Calculated properties

CrF3·3H2O (R3m, #160)
functional: r2SCAN+U+rVV10
saturation magnetization: 0.31 T

K4ScNp3Se8 (R-3m, #166)
functional: r2SCAN+rVV10
saturation magnetization: 0.30 T